{"compound": "Fe₂(C₂O₄)(HPO₄)₂·4H₂O", "space_group": "P2₁/c", "method": "r²SCAN+U+rVV10", "electron occupation of the 3d subshell per iron atom": 5.6, "VBM-referenced center of mass of the occupied Fe 3d partial DOS [eV]": -5.52, "electron occupation of the 1s subshell per hydrogen atom": 0.4, "VBM-referenced center of mass of the occupied H 1s partial DOS [eV]": -6.73, "electron occupation of the 2p subshell per carbon atom": 1.8, "VBM-referenced center of mass of the occupied C 2p partial DOS [eV]": -6.41}